At the DFT-PBE level, a (110) slab of tetragonal ordered Nb0.5Ta0.5C in No. 123 (4.5 Å thin film) shows a mean density of states in a window of roughly ±0.2 eV centred on EF of 0.403 states/eV per atom.
According to rev-vdW-DF2, a (100) slab of monoclinic Pd2Au3 in No. 12 (12.1 Å thin film) (remark: doubtful) has a mean density of states in a window of roughly ±0.2 eV centred on EF of 0.491 states/eV per atom.
At the revPBE level, a (001) slab of cubic Nb4AlTe8 in No. 216 (16.9 Å thin film) shows a mean density of states in a window of roughly ±0.2 eV centred on EF of 0.458 states/eV per atom.
According to vdW-DF-cx, a (110) slab of CsCl-type HfRu (9.1 Å thin film) has a mean density of states in a window of roughly ±0.2 eV centred on EF of 0.627 states/eV per atom.
At the DFT-PBEsol level, a (101) slab of tetragonal Ba2Mg in No. 140 (8.4 Å thin film) shows a mean density of states in a window of roughly ±0.2 eV centred on EF of 1.674 states/eV per atom.
According to PBE+D3(BJ), a sheet of tetragonal CuSnO2 in No. 99 (3L) (remark: doubtful) has a mean density of states in a window of roughly ±0.2 eV centred on EF of 0.361 states/eV per atom.
According to DFT-PBEsol, a (11-20) slab of trigonal NiAgIn in No. 156 (4.4 Å thin film) has a mean density of states in a window of roughly ±0.2 eV centred on EF of 0.655 states/eV per atom.
At the DFT (LDA) level, the (010) surface of CoNiSi2 in Pmc21 (17.5 Å film) shows a mean density of states in a window of roughly ±0.2 eV centred on EF of 0.436 states/eV per atom.